DFT results

crystal; symmetry; case; functional; remark; result
gas-phase dissociative electron attachment e⁻ + SiMe2(nPr) → SiMe2⁻ + nPr; -; -; PBE0-D3(BJ)//ωB97X-D3(BJ); not checked against measurements; thermodynamic energy threshold E_thr at 0 K 2.09 eV
a free-standing (010) film of 6 cation layers cut from monoclinic (P21/c) Hf0.5Zr0.5O2; -; Hf and Zr in alternate planes, at -3% biaxial strain, bare; one-shot HSE06 on r²SCAN+rVV10 orbitals and geometries; "this method missed its lab check; the k-mesh can miss a band edge"; "bulk-based ionization potential (IP) of the surface with higher E_vac 9.11 eV; ionisation energy I from bulk E_v at the face with lower E_vac 9.07 eV"
the reaction AlHBr2* → AlBr2* + H* on W(110); -; -; rev-vdW-DF2; "this method puts whole depositions too far uphill; a bond is so stretched that an adsorbate may be little more than its pieces"; energy of reaction with all species adsorbed separately -0.41 eV
CSnZr2 MAX phase; -; r2SCAN-relaxed structure; LAK + Boltzmann transport with a constant relaxation time; "the same calculation in r2SCAN missed its lab check on Hall coefficients for a constant mean free path; a component's sign depends on the scattering that is assumed"; "ordinary Hall coefficient for B ∥ a and ω_cτ ≪ 1 at 295 K (R_H < 0 for electrons) -3.90 ×10⁻¹⁰ m³/C; ordinary Hall coefficient R_0 in the low-field limit (T = 295 K, H ∥ c, negative for electrons) -1.03 ×10⁻¹⁰ m³/C; ordinary R_H at 295 K (low-field limit, directional average, negative if electron-like) -2.94 ×10⁻¹⁰ m³/C"
isolated neutral Sc–Br diatomic system; -; lowest state found, positive when the dipole vector (− to +) points toward Br; scalar-relativistic r²SCAN; -; "dipole moment at a separation of 2 Å -2.49 D; dipole moment at a separation of 2.2 Å -3.07 D"
wurtzite GaN; P63mc; Mo on Ga's site, net spin 1 μB at charge +2 and 2 μB at charge +1; HISS; -; "mass-weighted structural difference ΔQ = (Σ m_i ΔR_i²)^½ between charge states +2 and +1 1.19 amu^½ Å; largest single-atom relaxation between charge states +2 and +1 0.09 Å"
gas-phase reaction TaCl4(OiPr) → TaCl4(OH) + propene; -; -; transition-state theory on CCSD(T)//PBE0-D3(BJ); not checked against measurements; "log10 k∞ (s⁻¹) at 200 °C -3.6; log10 k∞ (s⁻¹) at 300 °C -0.5; log10 k∞ (s⁻¹) at 400 °C 1.7"
elementary step Mo(CO)(NO)* + * → Mo(CO)* + NO* on Mo(111); -; -; harmonic transition-state theory on RPBE//rev-vdW-DF2; only an estimate, as no saddle converged; "log10(k_f/s⁻¹) at 200 °C 7.1; log10(k_f/s⁻¹) at 300 °C 8.1; log10(k_f/s⁻¹) at 400 °C 8.9; log10 of the reverse reaction rate per site in s⁻¹ at unit coverages and 300 °C 10.8"
Ni on Se's site in free-standing monolayer 1T-PtSe2; -; -; rev-vdW-DF2; "an unsure charge correction; such values missed their lab check"; "trap level E_t − E_v (2−/−) 2.29 eV; trap depth E_c − E_t (2−/−) -0.98 eV; vacuum-aligned ε(-1/-2) -3.58 eV"
amorphous-phase HfO2, θ(F) = 6.7 nm⁻²; -; reaction Hf* + 4 F* + Ga(NMe2)3(g) → Hf vacancy + HfF3(NMe2)(g) + GaF(NMe2)2(g) at a top Hf atom (originally bonded to 5 F and 1 O), 1.19 nm² supercell; r²SCAN+rVV10; "this method missed its lab check on which materials etch; one patch of a glass that a learned potential made; the surface is metastable, as it has a lower form"; net reaction energy per atom removed 4.68 eV
CH3CHCHC* dissociation to CH3CCHC* + H* on the CoSi(100) surface exposing both Co and Si; -; -; RPBE//rev-vdW-DF2; not checked against measurements; energy of reaction with all species adsorbed separately 0.25 eV
bare CoSi2(111), ending in a Si-Co-Si trilayer; -; "I atom (bonded to Co and Si of the surface; one of 2 alike) of reacted SiH2I2 (split into SiH2 (on Co and Si) and 2 × I (on Co and Si)), coverage 0.91 per nm²"; r²SCAN ΔSCF on r²SCAN+rVV10 geometries; "its lab check passed, but had no case like this; other products may be lower"; I 3d5/2 XPS peak position on a Fermi-referenced binding-energy scale calibrated with one measured line 619.39 eV
aqueous conversion of [Ni(SO4)(OH)(H2O)4]⁻ (octahedral, triplet, ligand bound by 1 sulfuryl O) to [Ni(SO4)(OH)(H2O)3]⁻ (square pyramidal, triplet, ligand bound by 1 sulfuryl O); -; "balanced by liquid water; ligand, in any protonation state: sulfate"; ωB97M-V/SMD//B3LYP-D4 with no outer waters; not checked against measurements; standard Gibbs energy change at 25 °C 7.1 kJ mol⁻¹
Al/Co-terminated CoAl(110) with adsorbed OSiO; -; -; rev-vdW-DF2; this method missed its lab check; formation energy relative to H2O(g), SiH4(g) and H2(g) -2.40 eV
α-cristobalite SiO2(101) (Si-H coverage 4.9 nm⁻²); -; reaction MoOCl4 → MoOCl4* (with its Mo=O added across a bond of the surface's Si, which opens), surface cell area 1.63 nm²; HSE06-D3(BJ)//r²SCAN+rVV10; r2SCAN+rVV10 missed its lab check on barriers; "energy barrier with respect to the adsorbed state 1.78 eV; apparent activation energy relative to the separated reactants 1.08 eV"
gas-phase dissociation c-C4HF7 → c-C4F7 + H; -; parent molecule: heptafluorocyclobutane; B2GP-PLYP-D3(BJ)//ωB97X-D3(BJ); not checked against measurements; bond dissociation energy D_0 4.15 eV
polar Pca2₁ phase of HfO2 with 6.25 cat.% Ti; -; ε_biax = +2%, (001) film, one Hf30Ti2O64 SQS, monodomain, axes: 1 long, 3 along P (P = 0 in fluorite); DFT-LDA; not checked against measurements; "piezoelectric stress coefficient e33 -2.39 C m⁻²; piezoelectric stress coefficient e31 -3.36 C m⁻²; piezoelectric stress coefficient e32 -2.21 C m⁻²; piezoelectric stress coefficient e15 -0.67 C m⁻²; piezoelectric stress coefficient e24 0.46 C m⁻²"
TiN(001)/monoclinic HfO2(010)/TiN(001) capacitor with excess oxygen (3.7 atoms/nm²); -; "O atom (bonded to 1 Ti at 2.08 Å and 3 Hf at 2.19 to 2.25 Å; 2.8 Å from the defect's centre; 2.1 Å into the monoclinic HfO2(010) from the electrode's outer plane) at an O vacancy (2.0 Å into the monoclinic HfO2(010) from the electrode's outer plane) in a stack"; LAK ΔSCF on r²SCAN geometries; "atoms' shifts narrowly missed their lab check; one small model of the interface; includes a wider rearrangement of the stack; atoms move off their sites; the defect has rebonded away from its first site; the oxide's binding energies are probably too high"; Fermi-level-referenced O 1s binding energy (calibrated with one measured line) 530.74 eV
unimolecular decomposition of OsO3F2(g) to OsO2F2(g) and O(g); -; -; r²SCAN-D4//ωB97X-D3(BJ); not checked against measurements; bond dissociation energy D_0 4.14 eV
gaseous Mn(CO)5; -; -; PBE0-D3(BJ); -; "shortest Mn–C bond distance between the central atom and a ligand 1.802 Å; r_max(Mn–C), central atom to ligand 1.841 Å; partial charge on the central Mn from IAO population analysis 0.44 e; Bader charge of the central Mn atom 0.93 e"
B-Nb2O5; C2/c; Mg on the Nb site (MgNb); hybrid DFT (HSE06); "a charge may not be stable; the host's gap is unsure"; "trap level E_t − E_v (2−/−) 1.29 eV; trap depth E_c − E_t (2−/−) 2.88 eV; trap level E_t − E_v (3−/2−) 1.44 eV; trap depth E_c − E_t (3−/2−) 2.73 eV"
AlF3 + SiH3 → AlF2 + SiH3F (abstraction, gas phase); -; -; r²SCAN-D4//ωB97X-D3(BJ); "the same calculation in ωB97M-V missed its lab check on activation energies; the saddle lies below the separated products"; activation enthalpy at 298 K relative to the separated reactants on the doublet surface -3.7 kJ mol⁻¹
an isolated pair of neutral Ge and Tl atoms; -; lowest electronic state found, relative to the separate atoms; scalar-relativistic LDA; "not checked against measurements; lacks spin-orbit coupling, which matters here"; "interaction energy at a separation of 1.1 Å 132.9 eV; interaction energy at a separation of 1.2 Å 83.24 eV; interaction energy at a separation of 1.3 Å 52.39 eV; interaction energy at a separation of 1.4 Å 32.91 eV; interaction energy at a separation of 1.5 Å 20.42 eV; interaction energy at a separation of 1.6 Å 12.33 eV"
rutile TiO2 with 2 Ti replaced by La and 2 O by F in a supercell of 8 formula units; -; lowest-energy config. found, stress = 0, SG P1, ideal rutile axes, a ≤ b; DFT (PBEsol); "not checked against measurements; the rutile cell is partly reconstructed"; "lattice parameter along the a axis 5.199 Å; b lattice parameter 5.220 Å; length of lattice vector c 2.970 Å; volume per formula unit 39.04 Å³; maximum lattice angle deviation from 90° 14.1 degrees"
Si2Ta; P6_222; As replacing Si at a stacking fault with (0001) fault plane, one half-crystal displaced by 1/6[2-1-10] relative to the other; RPBE on r²SCAN geometries; not checked against measurements; "segregation energy at the site closest to the fault plane (negative = bound) -0.144 eV; segregation energy at the lowest-energy site near the fault (negative = bound) -0.289 eV"
Ni2Al3; P-3m1; randomly placed interstitial O atoms, 3.0 per 100 lattice sites, begun on the site that a DFT search chose, atoms at rest, averaged over directions; r²SCAN + Kubo-Greenwood on PBEsol geometries; "not checked against measurements; the interstitials may not be on their most stable site; another site could change it twofold or more; many interstitials left their starting site"; "ρ_0 49.4 micro-ohm cm; ρ_res/c (c = defect concentration) 16 μΩ cm per % of sites"
monoclinic (P21/c) ZrO2 with Sc on 12.5% of cation sites and F on 6.25% of anion sites; -; cell and ions relaxed to zero stress, single Zr28Sc4O60F4 SQS cell; DFT (PBEsol); -; "orientationally averaged static dielectric constant, clamped cell 19.5; lowest principal clamped static permittivity ε^S 16.6; intermediate principal static dielectric constant at constant strain 20.5; maximum principal static dielectric constant, strain-clamped 21.3"
amorphous Al2O3 on amorphous In3GaZn2O8; -; "Al atom (bonded to 4 O at 1.72 to 1.84 Å; 2.1 Å from the defect's centre; 1.9 Å into the amorphous Al2O3 from the interface) at an O vacancy (charge 0; 0.1 Å into the amorphous In3GaZn2O8 from the interface) in a stack"; r²SCAN ΔSCF on HSE06 geometries; "atoms' shifts narrowly missed their lab check; one small model of the interface; not converged with the cell's size; the frozen core made Al's shifts 12% off in test molecules"; Al 2p binding energy shift relative to the average inside the defect-free amorphous Al2O3 -0.02 eV
an extra Au atom in amorphous Ta4N5; -; relaxed from the largest voids, mean over sites; DFT (r2SCAN); "not checked against measurements; a learned potential made the glass; the glass settled further at some sites"; solution energy with respect to elemental bulk Au 1.01 eV
rutile-type TiO2 with 1 Sn substituted for Ti per 8 formula units; -; (110)-oriented film, in-plane lattice fixed to that of SnO2, space group Cm (No. 8), axes as in undistorted rutile, chosen so that a ≤ b; r²SCAN+rVV10; not checked against measurements; "lattice parameter along the a axis 4.606 Å; b lattice parameter 4.606 Å; length of lattice vector c 3.201 Å; volume per formula unit 33.88 Å³; maximum lattice angle deviation from 90° 3.7 degrees"
the gas-phase ion-pair formation e⁻ + SiS → Si⁺ + S⁻ + e⁻; -; -; B2GP-PLYP-D3(BJ)//ωB97X-D3(BJ); not checked against measurements; thermodynamic energy threshold E_thr at 0 K 12.18 eV
rutile polymorph of TiO2; -; (100) film at +2% biaxial strain, space group Pnn2, the ideal rutile cell's axes; DFT (PBEsol); not checked against measurements; "lattice parameter along the a axis 4.495 Å; b lattice parameter 4.685 Å; length of lattice vector c 2.998 Å; volume per formula unit 31.57 Å³"